DFT results

Compound, Symmetry, Case, Theory, Remark, Result
HfTiV2O8, Pm, -, LAK, -, density of states N(E) averaged over approximately EF ± 0.4 eV 0.106 states/eV per atom; electron spin polarization in an energy window around EF 99.68 %; highest spin magnetic moment among all atomic sites 1.063 μ_B
GeHfO8W2, "Immm, no. 71", -, GGA-PBE, doubtful: it includes the strain energy of another functional's geometry, ΔEf -2.12 eV per atom
InLi2O4Sc, "I-4m2, no. 119", -, SevenNet-0 (machine-learned potential), -, mean atomic volume 10.9 Å3/atom
HfMoN2O2(110), "C2/m, no. 12", 7.5-Å-thick slab, HSE06@PBE, -, conduction band minimum below the vacuum level 4.19 eV
Al4AsIn8P10Sb, "Cm, no. 8", -, GGA-PBEsol, -, me* 0.09 mₑ
MoO8Pb2W, "I-4, no. 82", -, GGA-PBE, -, ΔEf -1.87 eV per atom
Sn2PtSSe5, Cm, -, r²SCAN, -, me* 0.50 mₑ
CoNiGeSi, Pmc21, "(010) surface, 17.4 Å film", r²SCAN, doubtful: it includes the strain energy of another functional's geometry, γ_surf 2.30 J m⁻²
orthorhombic perovskite HfO3Sr, "Pnma, no. 62", "Ta replacing Hf, 12.5% Ta doping", r²SCAN, "doubtful: the moment doesn't fit the electron count, so bands are partly filled on this k-mesh", net spin magnetic moment per cell 0.630 μ_B; highest spin magnetic moment among all atomic sites 0.175 μ_B
In5P4Sb, R3m, "(11-20) surface, 8.5 Å film", vdW-DF-cx, doubtful: it includes the strain energy of another functional's geometry, γ_surf 0.64 J m⁻²
zeta′-Au5Sn, -, "In replacing Sn, 1-in-4 replacement", GGA-PBEsol, -, substitution energy E_sub -0.10 eV
AgCl(10-10), "P63mc, no. 186", 3.6-Å-thick slab, GGA-PBE, doubtful: it includes the strain energy of another functional's geometry, γ_surf 0.06 J m⁻²